Relaxed structures from a DFT study of interstitial B at the Σ3 (111)[1-10] symmetric tilt grain boundary in CsCl-type NiAl

They can include metastable forms and reference structures, such as a clean host or a free molecule. Learned potentials proposed many of the starting structures, and made any amorphous part.

A slab (64 Al, 1 B and 64 Ni atoms), relaxed in r2SCAN with the first 20 atoms held:
129
Lattice="8.0999 0 0 4.05 7.0148 0 0 0 38.69" pbc="T T F"
Al 3.035 1.76 18.097
Al 7.085 1.76 18.097
Al 5.06 5.267 18.097
Al 9.11 5.267 18.097
Ni 5.06 2.929 18.69
Ni 9.11 2.929 18.69
Ni 7.085 6.436 18.69
Ni 11.135 6.436 18.69
Al 1.01 0.59 19.867
Al 5.06 0.59 19.867
Al 3.035 4.098 19.867
Al 7.085 4.098 19.867
Ni 5.06 2.929 21.057
Ni 9.11 2.929 21.057
Ni 7.085 6.436 21.057
Ni 11.135 6.436 21.057
Al 3.035 1.76 21.625
Al 7.085 1.76 21.625
Al 5.06 5.267 21.625
Al 9.11 5.267 21.625
Al 5.06 2.924 6.524
Al 9.11 2.924 6.524
Al 7.085 6.432 6.524
Al 11.135 6.432 6.524
Ni 1.01 0.583 7.368
Ni 5.06 0.583 7.368
Ni 3.035 4.09 7.368
Ni 7.085 4.09 7.368
Al 3.035 1.753 8.041
Al 7.085 1.753 8.041
Al 5.06 5.26 8.041
Al 9.11 5.26 8.041
Ni 5.06 2.921 8.957
Ni 9.11 2.921 8.957
Ni 7.085 6.429 8.957
Ni 11.135 6.429 8.957
Al 1.01 0.585 9.782
Al 5.06 0.585 9.782
Al 3.035 4.092 9.782
Al 7.085 4.092 9.782
Ni 3.035 1.755 10.592
Ni 7.085 1.755 10.592
Ni 5.06 5.262 10.592
Ni 9.11 5.262 10.592
Al 5.06 2.924 11.423
Al 9.11 2.924 11.423
Al 7.085 6.431 11.423
Al 11.135 6.431 11.423
Ni 1.01 0.588 12.27
Ni 5.06 0.588 12.27
Ni 3.035 4.096 12.27
Ni 7.085 4.096 12.27
Al 3.035 1.757 13.084
Al 7.085 1.757 13.084
Al 5.06 5.264 13.084
Al 9.11 5.264 13.084
Ni 5.06 2.925 13.886
Ni 9.11 2.925 13.887
Ni 7.085 6.432 13.886
Ni 11.135 6.432 13.886
Al 1.01 0.588 14.751
Al 5.06 0.588 14.75
Al 3.035 4.095 14.751
Al 7.085 4.095 14.751
Ni 3.035 1.757 15.569
Ni 7.085 1.757 15.569
Ni 5.06 5.264 15.569
Ni 9.11 5.264 15.569
Al 5.06 2.927 16.342
Al 9.11 2.927 16.342
Al 7.085 6.434 16.342
Al 11.135 6.434 16.342
Ni 1.01 0.59 17.283
Ni 5.06 0.59 17.282
Ni 3.035 4.098 17.283
Ni 7.085 4.098 17.283
Ni 1.01 0.586 22.453
Ni 5.06 0.59 22.471
Ni 3.038 4.099 22.454
Ni 7.082 4.099 22.454
Al 5.06 2.928 23.404
Al 9.11 2.927 23.383
Al 7.084 6.434 23.404
Al 11.136 6.434 23.404
Ni 3.032 1.759 24.152
Ni 7.088 1.759 24.152
Ni 5.06 5.265 24.161
Ni 9.11 5.261 24.15
Al 1.01 0.583 24.99
Al 5.06 0.589 24.993
Al 3.039 4.099 24.99
Al 7.081 4.099 24.989
Ni 9.11 2.927 25.793
Ni 5.06 2.933 25.867
Ni 7.08 6.433 25.866
Ni 11.14 6.432 25.866
Al 3.036 1.756 26.645
Al 7.084 1.756 26.645
Al 9.11 5.266 26.644
Al 5.06 5.265 26.669
Ni 1.01 0.575 27.476
Ni 5.06 0.588 27.466
Ni 3.046 4.103 27.475
Ni 7.074 4.103 27.475
Al 9.11 2.927 28.209
Al 5.06 2.924 28.355
Al 7.088 6.436 28.355
Al 11.132 6.436 28.355
Ni 3.016 1.768 29.127
Ni 7.104 1.768 29.125
Ni 9.11 5.242 29.127
Ni 5.06 5.264 29.195
Al 1.01 0.559 29.947
Al 5.06 0.589 29.913
Al 3.059 4.11 29.946
Al 7.06 4.11 29.946
Ni 9.109 2.924 30.601
Ni 5.06 2.958 30.904
Ni 7.058 6.417 30.905
Ni 11.162 6.416 30.905
Al 3.063 1.741 31.66
Al 7.057 1.74 31.659
Al 9.11 5.294 31.663
Al 5.061 5.265 31.766
Ni 5.06 0.586 32.18
Ni 1.01 0.83 32.278
Ni 2.83 3.975 32.277
Ni 7.291 3.974 32.277
B 9.112 2.932 32.519

A slab (64 Al, 1 B and 64 Ni atoms), relaxed in r2SCAN with the first 20 atoms held:
129
Lattice="8.0999 0 0 4.05 7.0148 0 0 0 38.69" pbc="T T F"
Al 3.035 1.76 18.097
Al 7.085 1.76 18.097
Al 5.06 5.267 18.097
Al 9.11 5.267 18.097
Ni 5.06 2.929 18.69
Ni 9.11 2.929 18.69
Ni 7.085 6.436 18.69
Ni 11.135 6.436 18.69
Al 1.01 0.59 19.867
Al 5.06 0.59 19.867
Al 3.035 4.098 19.867
Al 7.085 4.098 19.867
Ni 5.06 2.929 21.057
Ni 9.11 2.929 21.057
Ni 7.085 6.436 21.057
Ni 11.135 6.436 21.057
Al 3.035 1.76 21.625
Al 7.085 1.76 21.625
Al 5.06 5.267 21.625
Al 9.11 5.267 21.625
B 3.034 1.75 6.333
Al 5.053 2.926 6.444
Al 9.114 2.927 6.444
Al 7.084 6.438 6.444
Al 11.134 6.438 6.565
Ni 1.151 0.67 7.275
Ni 4.918 0.67 7.274
Ni 3.034 3.936 7.277
Ni 7.084 4.095 7.261
Al 7.084 1.746 8.002
Al 5.05 5.271 8
Al 9.118 5.27 8.001
Al 3.034 1.759 8.447
Ni 5.11 2.956 8.911
Ni 9.059 2.956 8.91
Ni 7.084 6.376 8.909
Ni 11.134 6.429 8.965
Al 7.084 4.096 9.747
Al 1 0.584 9.769
Al 5.068 0.584 9.769
Al 3.034 4.104 9.77
Ni 7.084 1.772 10.571
Ni 5.071 5.259 10.569
Ni 9.098 5.259 10.569
Ni 3.034 1.757 10.77
Al 5.069 2.932 11.41
Al 9.1 2.932 11.411
Al 7.084 6.423 11.411
Al 11.134 6.435 11.409
Ni 7.084 4.098 12.25
Ni 1.012 0.591 12.265
Ni 5.056 0.592 12.265
Ni 3.034 4.094 12.266
Al 3.034 1.759 13.148
Al 7.084 1.758 13.075
Al 5.058 5.267 13.075
Al 9.111 5.267 13.075
Ni 5.072 2.934 13.888
Ni 9.097 2.934 13.888
Ni 7.084 6.42 13.889
Ni 11.134 6.434 13.86
Al 1.007 0.588 14.748
Al 5.062 0.588 14.748
Al 3.035 4.1 14.748
Al 7.085 4.097 14.746
Ni 3.035 1.758 15.599
Ni 7.085 1.761 15.569
Ni 5.062 5.264 15.57
Ni 9.108 5.264 15.57
Al 5.062 2.929 16.341
Al 9.107 2.929 16.341
Al 7.085 6.432 16.341
Al 11.135 6.435 16.333
Ni 1.009 0.59 17.278
Ni 5.061 0.59 17.278
Ni 3.035 4.098 17.277
Ni 7.085 4.097 17.285
Ni 1.01 0.59 22.462
Ni 5.06 0.59 22.462
Ni 3.035 4.097 22.462
Ni 7.085 4.097 22.461
Al 5.06 2.926 23.397
Al 9.11 2.926 23.397
Al 7.085 6.433 23.397
Al 11.135 6.434 23.397
Ni 3.035 1.756 24.156
Ni 7.085 1.756 24.158
Ni 5.06 5.263 24.157
Ni 9.11 5.263 24.157
Al 1.01 0.586 24.991
Al 5.06 0.586 24.991
Al 3.035 4.094 24.991
Al 7.085 4.094 24.991
Ni 5.06 2.925 25.845
Ni 9.11 2.925 25.845
Ni 7.085 6.433 25.845
Ni 11.135 6.433 25.846
Al 3.035 1.755 26.653
Al 7.085 1.755 26.654
Al 5.06 5.262 26.654
Al 9.11 5.262 26.654
Ni 1.01 0.585 27.467
Ni 5.06 0.585 27.467
Ni 3.035 4.093 27.467
Ni 7.085 4.093 27.468
Al 5.06 2.924 28.331
Al 9.11 2.924 28.331
Al 7.085 6.432 28.331
Al 11.135 6.432 28.331
Ni 3.035 1.754 29.136
Ni 7.085 1.754 29.136
Ni 5.06 5.262 29.136
Ni 9.11 5.262 29.136
Al 1.01 0.586 29.916
Al 5.06 0.586 29.916
Al 3.035 4.093 29.916
Al 7.085 4.093 29.916
Ni 5.06 2.923 30.858
Ni 9.11 2.923 30.858
Ni 7.085 6.43 30.858
Ni 11.135 6.43 30.857
Al 3.035 1.754 31.673
Al 7.085 1.754 31.673
Al 5.06 5.261 31.673
Al 9.11 5.261 31.673
Ni 1.01 0.585 32.183
Ni 5.06 0.585 32.183
Ni 3.035 4.092 32.183
Ni 7.085 4.092 32.183

A slab (64 Al, 1 B and 64 Ni atoms), relaxed in r2SCAN with the first 20 atoms held:
129
Lattice="8.0999 0 0 4.05 7.0148 0 0 0 38.69" pbc="T T F"
Al 3.035 1.76 18.097
Al 7.085 1.76 18.097
Al 5.06 5.267 18.097
Al 9.11 5.267 18.097
Ni 5.06 2.929 18.69
Ni 9.11 2.929 18.69
Ni 7.085 6.436 18.69
Ni 11.135 6.436 18.69
Al 1.01 0.59 19.867
Al 5.06 0.59 19.867
Al 3.035 4.098 19.867
Al 7.085 4.098 19.867
Ni 5.06 2.929 21.057
Ni 9.11 2.929 21.057
Ni 7.085 6.436 21.057
Ni 11.135 6.436 21.057
Al 3.035 1.76 21.625
Al 7.085 1.76 21.625
Al 5.06 5.267 21.625
Al 9.11 5.267 21.625
Al 5.058 2.924 6.524
Al 9.108 2.924 6.524
Al 7.083 6.431 6.524
Al 11.133 6.431 6.524
Ni 1.008 0.582 7.368
Ni 5.058 0.582 7.368
Ni 3.033 4.09 7.368
Ni 7.083 4.09 7.368
Al 3.033 1.752 8.041
Al 7.083 1.752 8.041
Al 5.058 5.26 8.041
Al 9.108 5.259 8.041
Ni 5.058 2.921 8.957
Ni 9.108 2.921 8.957
Ni 7.083 6.428 8.957
Ni 11.133 6.428 8.957
Al 1.009 0.584 9.782
Al 5.059 0.584 9.782
Al 3.034 4.091 9.782
Al 7.084 4.091 9.782
Ni 3.034 1.754 10.592
Ni 7.084 1.754 10.592
Ni 5.059 5.262 10.592
Ni 9.109 5.262 10.592
Al 5.059 2.923 11.423
Al 9.109 2.923 11.423
Al 7.084 6.431 11.423
Al 11.134 6.431 11.423
Ni 1.009 0.588 12.27
Ni 5.059 0.588 12.27
Ni 3.034 4.095 12.27
Ni 7.084 4.095 12.27
Al 3.034 1.756 13.084
Al 7.084 1.756 13.084
Al 5.059 5.263 13.084
Al 9.109 5.263 13.084
Ni 5.059 2.924 13.886
Ni 9.109 2.924 13.886
Ni 7.084 6.431 13.886
Ni 11.134 6.431 13.887
Al 1.009 0.587 14.751
Al 5.059 0.588 14.751
Al 3.034 4.095 14.751
Al 7.084 4.095 14.751
Ni 3.034 1.757 15.569
Ni 7.084 1.757 15.569
Ni 5.059 5.264 15.569
Ni 9.109 5.264 15.569
Al 5.06 2.926 16.342
Al 9.109 2.926 16.342
Al 7.085 6.434 16.342
Al 11.134 6.434 16.342
Ni 1.01 0.59 17.284
Ni 5.06 0.59 17.283
Ni 3.035 4.098 17.284
Ni 7.085 4.098 17.283
Ni 1.01 0.587 22.454
Ni 5.058 0.591 22.462
Ni 3.037 4.099 22.454
Ni 7.086 4.097 22.458
Al 5.063 2.927 23.403
Al 9.115 2.925 23.393
Al 7.087 6.433 23.402
Al 11.137 6.434 23.396
Ni 9.117 5.261 24.149
Ni 3.038 1.757 24.159
Ni 7.092 1.755 24.152
Ni 5.06 5.266 24.161
Al 1.019 0.586 24.991
Al 5.061 0.59 24.984
Al 3.042 4.092 24.99
Al 7.089 4.096 24.988
Ni 9.133 2.915 25.828
Ni 11.138 6.435 25.838
Ni 5.062 2.927 25.864
Ni 7.088 6.437 25.864
Al 7.094 1.761 26.64
Al 9.113 5.259 26.639
Al 3.048 1.752 26.691
Al 5.06 5.267 26.65
Ni 5.088 0.575 27.444
Ni 1.011 0.587 27.478
Ni 3.038 4.1 27.475
Ni 7.077 4.104 27.459
Al 5.047 2.912 28.336
Al 9.123 2.922 28.263
Al 11.138 6.435 28.323
Al 7.094 6.457 28.337
Ni 7.102 1.779 29.125
Ni 9.101 5.243 29.125
Ni 5.052 5.272 29.133
Ni 3.023 1.767 29.362
Al 0.968 0.55 29.944
Al 5.116 0.559 29.879
Al 7.068 4.107 29.911
Al 3.048 4.155 29.939
Ni 9.068 2.951 30.65
Ni 5.081 2.865 30.826
Ni 7.153 6.449 30.825
Ni 11.148 6.426 30.86
B 3.502 1.495 31.394
Al 7.138 1.704 31.688
Al 9.185 5.248 31.69
Al 5.037 5.282 31.667
Ni 1.725 1.004 32.102
Ni 3.031 3.282 32.098
Ni 5.046 0.599 32.162
Ni 7.099 4.092 32.22
Al 9.007 2.986 33.117

A slab (64 Al and 64 Ni atoms), relaxed in r2SCAN with the first 20 atoms held:
128
Lattice="8.0999 0 0 4.05 7.0148 0 0 0 38.69" pbc="T T F"
Al 3.035 1.76 18.097
Al 7.085 1.76 18.097
Al 5.06 5.267 18.097
Al 9.11 5.267 18.097
Ni 5.06 2.929 18.69
Ni 9.11 2.929 18.69
Ni 7.085 6.436 18.69
Ni 11.135 6.436 18.69
Al 1.01 0.59 19.867
Al 5.06 0.59 19.867
Al 3.035 4.098 19.867
Al 7.085 4.098 19.867
Ni 5.06 2.929 21.057
Ni 9.11 2.929 21.057
Ni 7.085 6.436 21.057
Ni 11.135 6.436 21.057
Al 3.035 1.76 21.625
Al 7.085 1.76 21.625
Al 5.06 5.267 21.625
Al 9.11 5.267 21.625
Al 5.06 2.924 6.525
Al 9.11 2.925 6.525
Al 7.085 6.432 6.525
Al 11.135 6.432 6.525
Ni 1.01 0.583 7.368
Ni 5.06 0.583 7.368
Ni 3.035 4.09 7.368
Ni 7.085 4.09 7.368
Al 3.035 1.753 8.041
Al 7.085 1.753 8.041
Al 5.06 5.26 8.041
Al 9.11 5.26 8.041
Ni 5.06 2.921 8.957
Ni 9.11 2.921 8.957
Ni 7.085 6.429 8.957
Ni 11.135 6.429 8.957
Al 1.01 0.585 9.783
Al 5.06 0.585 9.783
Al 3.035 4.092 9.782
Al 7.085 4.092 9.783
Ni 3.035 1.755 10.592
Ni 7.085 1.755 10.592
Ni 5.06 5.262 10.592
Ni 9.11 5.262 10.592
Al 5.06 2.924 11.423
Al 9.11 2.924 11.423
Al 7.085 6.431 11.423
Al 11.135 6.431 11.423
Ni 1.01 0.589 12.271
Ni 5.06 0.588 12.27
Ni 3.035 4.096 12.271
Ni 7.085 4.096 12.271
Al 3.035 1.757 13.084
Al 7.085 1.757 13.084
Al 5.06 5.264 13.084
Al 9.11 5.264 13.084
Ni 5.06 2.925 13.886
Ni 9.11 2.925 13.887
Ni 7.085 6.432 13.887
Ni 11.135 6.432 13.886
Al 1.01 0.588 14.751
Al 5.06 0.588 14.751
Al 3.035 4.095 14.751
Al 7.085 4.095 14.751
Ni 3.035 1.757 15.569
Ni 7.085 1.757 15.569
Ni 5.06 5.264 15.569
Ni 9.11 5.264 15.569
Al 5.06 2.927 16.342
Al 9.11 2.927 16.342
Al 7.085 6.434 16.342
Al 11.135 6.434 16.342
Ni 1.01 0.59 17.284
Ni 5.06 0.59 17.284
Ni 3.035 4.098 17.284
Ni 7.085 4.098 17.283
Ni 1.01 0.589 22.456
Ni 5.061 0.59 22.462
Ni 3.036 4.098 22.456
Ni 7.084 4.098 22.46
Al 5.058 2.927 23.401
Al 9.114 2.925 23.392
Al 7.084 6.437 23.401
Al 11.137 6.434 23.396
Ni 7.089 1.756 24.146
Ni 9.113 5.263 24.143
Ni 3.034 1.759 24.17
Ni 5.058 5.266 24.157
Al 1.013 0.589 24.997
Al 5.059 0.589 24.983
Al 3.037 4.095 24.996
Al 7.084 4.098 24.984
Ni 9.118 2.923 25.826
Ni 11.139 6.434 25.838
Ni 5.05 2.923 25.857
Ni 7.084 6.448 25.857
Al 7.088 1.759 26.639
Al 5.062 5.265 26.646
Al 9.111 5.263 26.637
Al 3.034 1.759 26.705
Ni 5.068 0.585 27.439
Ni 7.084 4.098 27.446
Ni 1.006 0.581 27.494
Ni 3.04 4.104 27.493
Al 5.045 2.915 28.324
Al 9.122 2.921 28.268
Al 11.132 6.437 28.304
Al 7.088 6.456 28.324
Ni 7.099 1.758 29.125
Ni 5.065 5.263 29.129
Ni 9.118 5.254 29.123
Ni 3.002 1.777 29.329
Al 5.073 0.582 29.876
Al 7.099 4.089 29.879
Al 0.963 0.559 29.971
Al 3.038 4.152 29.969
Ni 9.093 2.938 30.675
Ni 5.127 2.984 30.769
Ni 7.069 6.348 30.771
Ni 11.101 6.453 30.761
Al 6.987 1.689 31.685
Al 5 5.3 31.677
Al 9.12 5.386 31.685
Ni 4.376 0.987 31.991
Ni 1.891 1.025 32.058
Ni 3.101 3.123 32.059
Ni 7.119 4.075 32.194
Al 9.047 2.966 33.069
